When MgCdGa4O8 (space group F-43m) (+1% biaxial strain in the (001) plane) is calculated with SevenNet-0+D3(BJ) (machine-learned potential), the cell volume per atom is 11 Å³ per atom.